According to DFT-HSE06, a (11-20) slab of CCaFO3Rb (P-6m2, No. 187) (5.1 Å film) has an E_vac − E_VBM of 6.59 eV.
At the r2SCAN+rVV10 level, the (100) surface of NaO2Cl (C2/c) (8.7 Å film) shows an E_vac − E_VBM of 5.51 eV.
According to HISS, a (110) slab of CrCs2I6In (Fm-3m, No. 225) (12.5 Å film) (remark: not the ground state) has an E_vac − E_VBM of 6.14 eV.
According to DFT-HSE06, a (110) slab of Sn2SrTe3 (Pmc2_1, No. 26) (4.0 Å film) has an E_vac − E_VBM of 5.23 eV.
According to HISS, a (100) slab of CdMg2Se5Zn2 (Imm2, No. 44) (8.2 Å film) has an E_vac − E_VBM of 6.86 eV.
At the r2SCAN+SOC level, a (11-20) slab of CaP2Zr (R3m, No. 160) (9.4 Å film) shows an E_vac − E_VBM of 3.95 eV.
At the DFT-r2SCAN level, the (100) surface of BeZn2Te3 (Imm2) (10.4 Å film) shows an E_vac − E_VBM of 5.46 eV.
According to HSEsol, a (010)-cut slab of thallous fluoride (about 9 Å thick) has an E_vac − E_VBM of 6.04 eV.
According to DFT-PBEsol, a (001) slab of BrHIn (C2/m, No. 12) (4.5 Å film) has an E_vac − E_VBM of 5.51 eV.
According to DFT-PBEsol, a (001) slab of InScSe3Zn (P2_1/m, No. 11) (9.7 Å film) has an E_vac − E_VBM of 5.09 eV.
At the vdW-DF3-opt1 level, a (010) slab of S3SbY (P2_1/m, No. 11) (12.2 Å film) shows an E_vac − E_VBM of 5.18 eV.
According to DFT-HSE06, a (11-20) slab of Cl6LiRbSn (P312, No. 149) (6.5 Å film) has an E_vac − E_VBM of 8.40 eV.